formula & space group & system & method & remark & result \\
\hline
ScInTe$_3$ & #36 & atomically thin sheet, layer count 1 & r2SCAN+rVV10 & - & hole eff. mass (directional harmonic avg.) 0.240 m₀ \\
BaBiS$_2$F & #129 & - & vdW-DF3-opt1 & - & hole eff. mass (directional harmonic avg.) 0.322 m₀ \\
BaGe$_7$As$_3$P$_9$ & #1 & - & r2SCAN meta-GGA & doubtful & hole eff. mass (directional harmonic avg.) 0.466 m₀ \\
InAl$_2$Ga$_3$Se$_5$S & #8 & - & r2SCAN+D3(BJ) & - & hole eff. mass (directional harmonic avg.) 0.391 m₀; energy of mixing ΔE$_{mix}$ (reference states: InGa$_5$Se$_5$S and InAl$_5$Se$_5$S, both in space group Cm) -9.606 meV atom⁻¹ \\
BiSbTe2O7 & C2 & - & r2SCAN meta-GGA & - & hole eff. mass (directional harmonic avg.) 1.661 m₀ \\
K$_2$PdF$_3$Br & #38 & - & GAM & doubtful & hole eff. mass (directional harmonic avg.) 1.839 m₀ \\
CrBO$_4$ & #82 & - & r2SCAN meta-GGA & doubtful & hole eff. mass (directional harmonic avg.) 4.234 m₀ \\
Zr$_3$Ni$_4$Bi$_2$Sb$_2$ & #121 & - & r2SCAN meta-GGA & - & hole eff. mass (directional harmonic avg.) 0.556 m₀ \\
SbSeO & C2 & sheet, 2 layers & rVV10 & - & hole eff. mass (directional harmonic avg.) 0.341 m₀ \\
BiRhBr$_6$ & #5 & atomically thin sheet, 2-layer & rVV10 & doubtful & hole eff. mass (directional harmonic avg.) 3.497 m₀ \\
ScSb$_3$Se$_4$Te$_2$ & #6 & - & r2SCAN+D3(BJ) & - & hole eff. mass (directional harmonic avg.) 0.212 m₀ \\
MgAlGaTe4 & C2 & - & r2SCAN meta-GGA & - & hole eff. mass (directional harmonic avg.) 0.552 m₀; energy of mixing ΔE$_{mix}$ (reference states: MgGa$_2$Te$_4$ and MgAl$_2$Te$_4$, both in space group I-4) 1.541 meV atom⁻¹ \\